Formula  Space group  Case  Functional  Remark  Result  measured
Nb4MoN5  R-3m  -  revPBE  doubtful  density of electronic states g(E) within roughly 0.2 eV on either side of the Fermi level 0.496 states/eV per atom  -
Ta2WCo9  R3m  -  WC  doubtful: it includes the strain energy of another functional's geometry  formation energy -0.23 eV/atom  -
Bi2Al2As3I3  -  two-dimensional crystal  optB88-vdW  doubtful  VBM depth below vacuum 5.35 eV  -
W3VSSe7  P3m1  -  LDA  -  density of electronic states g(E) within roughly 0.4 eV on either side of the Fermi level 0.232 states/eV per atom; spin polarization near the Fermi level -3.44 %; maximum site-projected spin moment 0.196 Bohr magnetons  -
Zn2AsBr  P3m1  -  LDA  -  min. optical phonon freq. at Γ (imag. as negative) 37.91 1/cm  -
VCr7N8  P3m1  -  SevenNet-0 (machine-learned potential)  doubtful  min. optical phonon freq. at Γ (imag. as negative) -48.92 1/cm  -
Te2SeO9  P-3m1  under an applied pressure of 12 GPa  PBE  -  volume 12.5 Å3/atom  -
SnSiC2  P-4m2  -  r2SCAN+rVV10  -  volume 12.9 Å3/atom  -
WC-type NbN  P-6m2  at 12 GPa  r2SCAN  -  a 2.917 Å; lattice parameter c 2.849 Å; theoretical density 8.455 g/cm^3; nearest-neighbor distance averaged over all atoms 2.206 Å; shortest bond length from N to its first coordination sphere 2.206 Å; longest center-to-vertex distance in the N coordination polyhedron 2.206 Å  NbN (WC type, P-6m2) at ambient pressure: a = 2.95, c = 2.772 Å (N-deficient, NbN0.80-NbN0.90); NbN (cubic, Fm-3m) at ambient pressure: density = 8.47 g/cm³ (298 K)
Mn3Ag2Ge3  Pn-3m  -  PBE  -  total magnetic moment per atom 0.37 μB/atom  -
ordered Mg0.75Zn0.25O  P4/mmm  -4.5% uniaxial deformation along [001]  HSE06@PBE  -  theoretical band-gap energy 5.17 eV  -
ordered Mg0.375Zn0.625S  Pm  under biaxial strain of +2% in the (100) plane  r2SCAN  -  volume 21.1 Å3/atom  -